{"formula": "Ag2GeTe2S", "sg": "Cmc21, No. 36", "case": "nitrogen interstitial defect (N_i)", "xc": "the study of a defect (r²SCAN+rVV10, against HSE06's band edges)", "defect's formation energy in mid-gap, under the growth that favours it [eV]": 2.55, "interstitial's formation energy in mid-gap, from its element [eV]": 1.52}
{"formula": "Al2CuRh3", "sg": "P4/mmm, No. 123", "xc": "r2SCAN meta-GGA", "remark": "−1.91 eV and −2.45 eV on other faces", "adsorption energy of S by r2SCAN [eV]": -2.68}